Calculated properties

| crystal | case | method | remark | result |
|---|---|---|---|---|
| bare W(110) | reaction [C6H5N]H* + Ta(NtBu)(NMe2)3 → [C6H5N]Ta(NtBu)(NMe2)2* + HNMe2 (Ta(NtBu)(NMe2)3 = (tert-butylimido)tris(dimethylamido)tantalum) at a full inhibitor layer of aniline (bound by aniline → C6H6N* + ½ H2; 2.7 per nm²), 1.48 nm² cell | r2SCAN+rVV10 | not checked against measurements | transition-state energy (relative to the separated reactants) 0.34 eV; activation barrier (from the adsorbed state) 1.36 eV; reaction energy (from the separated reactants to the adsorbed products) -0.53 eV; reaction energy (from the separated reactants to the separated products) -0.58 eV |
| amorphous HfO2 surface with an OH density of 6.7 nm⁻² | reaction O-H* + HfCl4 → O-HfCl3* + HCl at a full inhibitor layer of CF3C2H4SH (bound by CF3C2H4SH + OH* → C3H4SF3* + H2O; 3.3 per nm²), less one molecule per cell,, in-plane cell area 1.19 nm² | rev-vdW-DF2//r2SCAN+rVV10 | not checked against measurements; one patch of a glass that a learned potential made | transition-state energy (relative to the separated reactants) -0.48 eV; activation barrier (from the adsorbed state) 0.80 eV; shift of the transition-state energy by the inhibitor (inhibited less uninhibited surface, each at its best site) 0.83 eV; reaction energy (from the separated reactants to the adsorbed products) -0.62 eV; reaction energy (from the separated reactants to the separated products) -0.41 eV |
| TiN(111), with a full layer of NH in the places of the next N | reaction N-H* + MoOCl4 → N-MoCl4(OH)*, 0.93 nm² cell | rev-vdW-DF2//r2SCAN+rVV10 | r2SCAN+rVV10 missed its lab check on barriers | transition-state energy (relative to the separated reactants) -0.82 eV |
| bare ruthenium(0001) | reaction CoCp2 → C10H9Co* + H* (by C-H scission; CoCp2 = bis(cyclopentadienyl)cobalt) at a full inhibitor layer of aniline (bound by aniline → C6H6N* + ½ H2; 1.9 per nm²), less one molecule per cell,, in-plane cell area 1.57 nm² | r2SCAN+rVV10 | not checked against measurements | transition-state energy (relative to the separated reactants) -1.23 eV; activation barrier (from the adsorbed state) 0.34 eV; shift of the transition-state energy by the inhibitor (inhibited less uninhibited surface, each at its best site) 0.38 eV; reaction energy (from the separated reactants to the adsorbed products) -2.15 eV |
| bare copper(111) | reaction Si(OH)(OtBu)3 → C12H27O4Si* + H* (by O-H scission; Si(OH)(OtBu)3 = tris(tert-butoxy)(hydroxy)silane) at a full inhibitor layer of butanethiol (bound by BuSH → C4H9S* + ½ H2; 6.1 per nm²), in-plane cell area 1.48 nm² | optB88-vdW//r2SCAN+rVV10 | not checked against measurements; a structure isn't fully relaxed; a surface atom is drawn up, over an unknown barrier; an inhibitor lifts off the surface, over an unknown barrier; from a constrained structure, not a true saddle; includes a rearrangement of the surface | transition-state energy (relative to the separated reactants) 3.20 eV; activation barrier (from the adsorbed state) 4.03 eV; shift of the transition-state energy by the inhibitor (inhibited less uninhibited surface, each at its best site) 3.42 eV |
| amorphous SiO2 surface with an OH density of 4.1 nm⁻² | reaction [C8H17O3P]H* + HfCl4 → [C8H17O3P]HfCl3* + HCl at a full inhibitor layer of octylphosphonic acid (bound by OctPO3H2 + OH* → PC8H18O3* + H2O; 4.1 per nm²), in-plane cell area 1.45 nm² | ωB97M-V//r2SCAN+rVV10 | not checked against measurements; a higher saddle may lie on the way; from a constrained structure, not a true saddle; one patch of a glass that a learned potential made; the slab has a lower form; the top may be a constrained point on the way into the layer | transition-state energy (relative to the separated reactants) -0.17 eV |